r²SCAN on HSE06 geometries gives Ca on Hf's site next to a vacancy of O in monoclinic HfO2 (P21/c) (charge -1, spin 1/2, on the O site with 3 Hf at a mean 2.08 Å, about C1 symmetry, nucleus: Ca with 6 O at 2.18 to 2.35 Å, part of the defect, 4.01 Å from the atom with the most spin) a ⁴³Ca nuclear quadrupole coupling constant of -4.88 MHz and a Voronoi atomic spin population ρ of 0.121 electrons.

r²SCAN on HSE06 geometries gives calcium incorporated on the silicon sublattice in 4H-silicon carbide (P6_3mc) (4H polytype, charge 0, spin 1, on the quasi-cubic site of Si, about Cs symmetry, nucleus: Ca with 5 C at 2.23 to 2.89 Å, part of the defect, 2.24 Å from the atom with the most spin) a ⁴³Ca nuclear quadrupole coupling constant of 2.96 MHz and a Voronoi atomic spin population ρ of 0.143 electrons.

r²SCAN on HSE06 geometries gives Ca on Ga's site next to a vacancy of O in β-Ga2O3 (C2/m) (charge 0, spin 1/2, on the O site with 3 Ga at a mean 1.91 Å and the Ga site with 6 O at a mean 2.00 Å, about C1 symmetry, nucleus: Ca with 5 O at 2.14 to 2.31 Å, part of the defect, 3.21 Å from the atom with the most spin) (remark: this charge is never the stable one) a ⁴³Ca nuclear quadrupole coupling constant of -7.06 MHz and a Voronoi atomic spin population ρ of 0.087 electrons.

r²SCAN on HSE06 geometries gives Ca on Zr's site next to Ti on Zr's site in monoclinic ZrO2 (P21/c) (charge -1, spin 1/2, about C1 symmetry, nucleus: Ca with 7 O at 2.20 to 2.56 Å, part of the defect, 4.54 Å from the atom with the most spin) (remark: this charge is never the stable one) a ⁴³Ca nuclear quadrupole coupling constant of -4.70 MHz and a Voronoi atomic spin population ρ of 0.006 electrons.

DD-PBE0 on HSE06 geometries gives B on Al's site next to Ca on Al's site in wurtzite AlN (P63mc) (charge 0, spin 1/2, about Cs symmetry, nucleus: Ca with 4 N at 2.19 to 2.26 Å, part of the defect, 3.0 Å from the atom with the most spin) a ⁴³Ca nuclear quadrupole coupling constant of -1.81 MHz and a Voronoi atomic spin population ρ of 0.001 electrons.

DD-PBE0 on HSE06 geometries predicts that calcium incorporated on the aluminum sublattice next to zirconium incorporated on the aluminum sublattice in α-alumina (R-3c) (charge -1, spin 1/2, about C3 symmetry, nucleus: Ca with 6 O at 2.09 to 2.29 Å, part of the defect, 2.84 Å from the atom with the most spin) has a ⁴³Ca nuclear quadrupole coupling constant of -4.46 MHz and a Voronoi atomic spin population ρ of 0.044 electrons.

r²SCAN on HSE06 geometries predicts that calcium incorporated on the gallium sublattice next to silicon incorporated on the gallium sublattice in wurtzite gallium nitride (P6_3mc) (charge +1, spin 1/2, about C1 symmetry, nucleus: Ca with 4 N at 2.20 to 2.26 Å, part of the defect, 2.26 Å from the atom with the most spin) has a ⁴³Ca nuclear quadrupole coupling constant of -2.09 MHz and a Voronoi atomic spin population ρ of 0.038 electrons.